crystal, space group, case, theory, remark, result
amorphous Al2O3 with 7.2 OH/nm², -, "reaction O-H* + MoF6 → O-MoF5* + HF at a full inhibitor layer of acetic acid (bound by AcOH + OH* → C2H3O2* + H2O; 5.4 per nm²), 1.11 nm² surface unit cell", optB88-vdW//r²SCAN+rVV10, not checked against measurements; one patch of a glass that a learned potential made; the reference layer relaxed to a lower form; the slab has a lower form, overall energy change of reaction from isolated reactants to isolated products 2.14 eV
the gas-phase ion-pair formation e⁻ + TeMe(vinyl) → Te(vinyl)⁻ + CH3⁺ + e⁻, -, -, r²SCAN-D4//ωB97X-D3(BJ), not checked against measurements, thermochemical onset at 0 K 10.29 eV
amorphous Ta2O5 with 4.7 OH/nm², -, "reaction [C6H5N]H* + HfCl4 → [C6H5N]HfCl3* + HCl at a full inhibitor layer of aniline (bound by aniline + OH* → C6H6N* + H2O; 3.9 per nm²), 1.27 nm² surface unit cell", HSE06-D3(BJ)//r²SCAN+rVV10, not checked against measurements; one patch of a glass that a learned potential made; the slab has a lower form, "transition-state energy referenced to the reactants at infinite separation 1.29 eV; surface reaction barrier starting from the adsorbed state 2.02 eV; final-state energy with products adsorbed, relative to reactants at infinite separation 1.02 eV; overall energy change of reaction from isolated reactants to isolated products 1.05 eV"
β-silicon nitride, "P6_3/m, no. 176", "interstitial O atom, charge +1, C1 symmetry, local vibrational mode: the only one, mainly a stretch of N-O", r²SCAN, -, mode kinetic energy fraction on the defect O 0.55; fraction of the mode's kinetic energy on one N atom 1.32 Å from the defect O atom 0.40; inclination to the c axis of the motion of the oxygen atom in the defect 71 °
amorphous indium gallium zinc oxide with an atomic ratio of In:Ga:Zn = 1:1:2, -, "O atom (bonded to 1 In, 1 Ga and 2 Zn; 3.27 Å from the defect) at interstitial H (charge -1; as H on metal; nearest metals Ga at 1.7 Å, In at 1.9 Å, Zn at 2.7 Å, In at 3.1 Å and Zn at 3.2 Å)", LAK on r²SCAN geometries, such values missed their lab check; a learned potential made the glass; usually not the lowest form at this charge, C_Q(¹⁷O) -3.29 MHz
a free-standing (112) film of 8 cation layers cut from tetragonal (P42/nmc) ZrO2, -, "indexed on a 3.6 × 3.6 × 5.2 Å cell, with 1 × (O replaced by NH) on each face per 37 Å² cell", PBEsol on r²SCAN+rVV10 geometries, not checked against measurements; it may have no barrier to the lower form; only metastable, "surface energy per unit area (mean of both faces, relative to the crystal and free NH3 and H2O at 0 K) 2.00 J/m^2; E − E_ref (ref.: bulk monoclinic P21/c with isolated NH3 and H2O at 0 K) 655.6 meV per cation; E_sub per O replaced by NH (referenced to the clean slab, NH3 consumed, H2O formed, negative if favored) 0.945 eV"
wurtzite beryllium oxide, -, "Li substitutional on Be, defects of charge -1 at 1×10²⁰ cm⁻³, no scattering by free electrons or holes, mean over crystal directions", HSE06 (partly with r²SCAN force constants) + T-matrix and Boltzmann transport, the same calculation in r2SCAN missed its lab check on dopants that give free carriers; the defect's scattering is probably a little low, κ_lat(200 K) 408 W m-1 K-1; κ_lat(400 K) 186 W m-1 K-1; κ_lat(600 K) 123 W m-1 K-1
two-atom system of uncharged V and I in free space, -, "head-on impact, CM-frame energies, lowest electronic state obtained", scalar-relativistic PBE0, not checked against measurements, classical turning point at 1 eV 1.935 angstrom; classical turning point at 3 eV 1.852 angstrom; classical turning point at 10 eV 1.672 angstrom; classical turning point at 30 eV 1.434 angstrom; classical turning point at 100 eV 1.137 angstrom; classical turning point at 300 eV 0.870 angstrom
the reaction cyclo[C(CHCH3)CHCHCHCH]* + O* → cyclo[C(CHCH2)CHCHCHCH]* + OH* on Rh(211), -, -, rev-vdW-DF2, -, "dTS(C-H), breaking bond 1.35 angstrom; length of the forming H-O bond in the transition state 1.38 angstrom; modulus of the imaginary harmonic frequency of the transition structure on a rigid slab 1566 1/cm; q_ads(TS), net Bader charge -0.83 e; change in forward activation energy on including zero-point energy -0.15 eV"
Sb_Se defect in a free-standing 1T-PtSe2 monolayer, -, -, HSE, a charge is only barely stable, stable charge state at midgap Fermi level -1 e; upper limit of the stable charge-state range 1 e; lower end of the range of stable charges -1 e
gaseous SiF3(NHMe)⁻, -, "doublet, anion of: trifluoro(methylamino)silane", ωB97X-D3(BJ), the ion is at best metastable, zero-point energy 1.692 eV
gaseous Ru(CO)3(CNMe), -, name: tricarbonyl(methyl isocyanide)ruthenium, ωB97M-V//ωB97X-D3(BJ), -, C 2p character of the excess-electron orbital in the relaxed anion 48 %; O 2p character of the excess-electron orbital in the relaxed anion 17 %; Ru 4d character of the excess-electron orbital in the relaxed anion 15 %; C 2s character of the excess-electron orbital in the relaxed anion 6 %; share of the attached electron's orbital in the relaxed anion not accounted for by the isolated atoms' occupied shells 8 %; √⟨r²⟩ of the excess-electron orbital at the anion's equilibrium structure 2.2 angstrom